Calculated properties

r²SCAN gives Sr2PtRhN2 (space group Pmmm, #47) a bulk modulus of 108 GPa.
r²SCAN gives CaAcOsO6 (space group P312) a mean Bader charge (Ca) of 1.58 e, a mean Bader charge (Ac) of 2.39 e, a mean Bader charge (Os) of 2.79 e and a mean Bader charge (O) of -1.13 e.
r²SCAN gives perovskite HoScO3 a distance to the next valence band of 0.05 eV.
r²SCAN gives Y3Mg3CuZn2 (space group P-62m) a plasma frequency of 3.60 eV, a rms Fermi velocity of 3.78 ×10⁵ m/s, a resistivity times mean free path of 15.1 ×10⁻¹⁶ Ω m², a lowest plasma frequency of 2.85 eV, a highest plasma frequency of 4.76 eV and a resistivity times mean free path along best axis of 8.79 ×10⁻¹⁶ Ω m².
r²SCAN predicts that K2B4O5(OH)4 (space group Pbcn, #60) has a mean electron effective mass of 0.65 m_e.
r²SCAN predicts that TiO(SO4) (space group Pnma, #62) has a mean Bader basin volume (Ti) of 7.0 Å³, a mean Bader basin volume (S) of 3.4 Å³ and a mean Bader basin volume (O) of 15.8 Å³.
r2SCAN+rVV10 gives Na3Bi2ScSe6 (space group C2/m, #12) a hole mass (at 3° from a) of 0.24 m_e, a hole mass (along b) of 0.75 m_e and a hole mass (at 3° from the normal to the ab plane) of 1.5 m_e.
r²SCAN gives LaPtZn2Ge (space group Imm2, #44) a mean Bader basin volume (La) of 21.9 Å³, a mean Bader basin volume (Pt) of 24.0 Å³, a mean Bader basin volume (Zn) of 15.4 Å³ and a mean Bader basin volume (Ge) of 19.7 Å³.